Simulation summary

## PdPtSb4 [P21/c]
DFT (r2SCAN) results
energy of formation: -0.43 eV per atom

## iron cobalt antimonide (FeCoSb<sub>4</sub>) [P2/m, #10]
DFT (r2SCAN) results
energy of formation: 0.00 eV per atom

## C<sub>18</sub>H<sub>14</sub>N<sub>2</sub>O<sub>4</sub>S [P-1, #2]
r²SCAN+rVV10 results
energy of formation: -0.20 eV per atom

## Sc-Ru-Sn compound ScRu<sub>4</sub>Sn<sub>3</sub> [I4/mmm, #139]
DFT (r2SCAN) results
energy of formation: -0.38 eV per atom

## Mg-Hf-Fe compound MgHf<sub>3</sub>Fe<sub>8</sub> [R3m, #160]
DFT (r2SCAN) results
energy of formation: -0.15 eV per atom

## cesium rubidium neptunium oxide (CsRb<sub>2</sub>NpO<sub>5</sub>) [Immm, #71]
DFT (r2SCAN) results
energy of formation: -2.41 eV per atom

## CuPt2RhO6 [Cmmm]
DFT (r2SCAN) results
energy of formation: -0.67 eV per atom

## indium chromium selenide (InCr<sub>4</sub>Se<sub>8</sub>) [F-43m, #216]
DFT (r2SCAN) results
energy of formation: -0.78 eV per atom